Mo(110) slab with a p(2×1) array of O adatoms in threefold-coordinated hollows (½ monolayer), C atom (bonded to 2 H and 2 C; one of 2 alike) of intact adsorbed (benzene)(1,3-cyclohexadiene)ruthenium, θ = 0.89 nm⁻² by RPBE ΔSCF on r2SCAN+rVV10 geometries (remark: not checked against measurements; partly dissociated, with a bond stretched by over 18%; at best metastable, as a reacted form is lower; the hole is probably overscreened in this small cell; a charge-transfer final state, so the main line may lie higher) => core-level C 1s binding-energy shift (relative to C bonded to 2 H and 2 C in gaseous Ru(C6H6)(chd), after adding the adsorbate-free surface's work function) 0.22 eV
the aqueous cleavage of the Si-H bond of Si(SiH3)(SnH3)(OH)-H (a cluster model of SiGeSn) by F⁻, 3 further explicit waters, etchant at 1 mol/L by ωB97M-V/C-PCM//B3LYP-D4 (remark: this method missed its lab check) => complexation free energy at 25 °C (reactant complex minus separated reactants) 24.2 kJ/mol, Gibbs free energy of the product complex relative to the separated reactants at 25 °C -44.7 kJ/mol